Simulation summary

r2SCAN+rVV10 shifted to the HSE06 gap run on zero-dimensional perovskite Cs4PbBr6 [R-3c] finished: ordinary refractive index at 589 nm = 1.84, c-axis refractive index at 589 nm = 1.85
r2SCAN+rVV10 shifted to the HSE06 gap run on C19H14NP [No. 2] finished: 589 nm refractive index for polarization 8° off the c-axis = 1.81, refractive index at 589 nm nearly parallel to a* = 1.92, principal refractive index at 589 nm (23° from b) = 2.03
r2SCAN+rVV10 shifted to the HSE06 gap run on Hg2CdTe2S [No. 36] finished: RI at 589 nm (along a) = 3.15, n_b(589 nm) = 3.14, c-axis refractive index at 589 nm = 3.15
r2SCAN shifted to the HSE06 gap run on Ca3Ga4O9 [No. 35] finished: RI at 589 nm (along a) = 1.78, n_b(589 nm) = 1.79, c-axis refractive index at 589 nm = 1.82
r2SCAN+rVV10 shifted to the HSE06 gap run on C12H18N2S4 [No. 14] finished: index of refraction at 46° to the a-axis for a wavelength of 589 nm = 1.68, n_b(589 nm) = 1.91, 589 nm refractive index for polarization 16° off the c-axis = 1.98
r2SCAN+rVV10 shifted to the HSE06 gap run on Cs2CaCe2Se6 [No. 12] finished: refractive index at 589 nm normal to the ab plane = 2.41, n_b(589 nm) = 2.99, RI at 589 nm (along a) = 3.01
r2SCAN shifted to the HSE06 gap run on LaBi3O4Cl4 [No. 38] finished: RI at 589 nm (along a) = 2.35, n_b(589 nm) = 2.35, c-axis refractive index at 589 nm = 2.21
r2SCAN+U shifted to the HSE06 gap run on MgV5O10 [P1] finished: 589 nm refractive index for polarization 48° off the c-axis = 2.03, principal refractive index at 589 nm (23° from b) = 2.49, 589 nm refractive index for polarization 47° off the c-axis = 2.72